* Ru65Ti35 (amorphous), melt-quenched: DFT-PBEsol (remark: one sample is partly crystalline; a learned potential made the glass) typical distance from Ti to the nearest Ti 2.87 Å, typical distance from Ti to the nearest Ru 2.48 Å, typical distance from Ru to the nearest Ru 2.55 Å